Calculated properties

monoclinic C12H16O3S in P2_1, monoclinic by r2SCAN+rVV10 -> distance between the nearest carbon and hydrogen atoms 1.08 Å, nearest-neighbour spacing d(C–C) 1.39 Å, distance between the nearest carbon and oxygen atoms 1.41 Å, distance between the nearest oxygen and sulfur atoms 1.50 Å
La2ZnTe in Cmcm by r2SCAN+rVV10 -> nearest-neighbour spacing d(Zn–Zn) 2.89 Å, distance between the nearest lanthanum and tellurium atoms 3.21 Å, distance between the nearest lanthanum and zinc atoms 3.24 Å